| Formula | Case | Method | Remark | Result |
|---|---|---|---|---|
| chromium at the Σ5 (310)[001] symmetric tilt grain boundary in fcc copper | solute swapped for a Cu atom 2.7 Å from the plane of the boundary, one per 0.81 nm² of boundary area | DFT (r2SCAN) | this method missed its lab check | segregation energy from a substitutional site in bulk Cu (negative if bound) 0.01 eV |
| interfacial Ta at coincident Cu(111)/3C-SiC(-1-1-1) (C-terminated) | on the most open Cu position, 1 solute per 0.72 nm², 13:9 surface-cell ratio, 13.9° in-plane rotation, SiC under -1.4% and -1.4% strain | DFT (r2SCAN) | not checked against measurements; an idealized interface, with no sites tried inside the SiC | segregation energy from a substitutional site in bulk Cu (negative if bound) -0.21 eV |
| Ru at the coincidence interface of Cu(111) with two sheets of 2H-MoS2 | substitutional at the Cu site under greatest compression, 1.04 nm² per solute, 19:12 supercell matching, rotation 6.6°, in-plane strain in MoS2 of -0.2% and -0.2% | r2SCAN+rVV10 | not checked against measurements; an idealized interface, with no sites tried inside the MoS2 | segregation energy from a substitutional site in bulk Cu (negative if bound) 0.22 eV |
| Cr solute at the Cu(111)∥bcc-Ta(110) CSL interface | solute coverage 1 atom per 0.78 nm², 14:10 coincidence cell, 10.2° rotation, Ta strained 3.1% and -2.7% | RPBE | not checked against measurements; an idealized interface, with no sites tried inside the Ta | segregation energy from a substitutional site in bulk Cu (negative if bound) (most stable site) -0.26 eV |
| Ca at the Cu(111)/Ru(0001) coincidence interface | solute coverage 1 atom per 0.72 nm², 13:12 coincidence cell, 16.1° rotation, Ru strained -2.7% and -2.7% | RPBE | not checked against measurements; an idealized interface, with no sites tried inside the Ru | segregation energy from a substitutional site in bulk Cu (negative if bound) (most stable site) -0.49 eV |
| Ta at the Cu(111)/bilayer graphene coincidence interface | a single solute atom per 0.66 nm², 12:13 in-plane cell ratio, misoriented by 16.1°, graphene strained -1.5%/-1.5% | r2SCAN+rVV10 | not checked against measurements; an idealized interface, with no sites tried inside the graphene | segregation energy from a substitutional site in bulk Cu (negative if bound) (most stable site) -0.01 eV |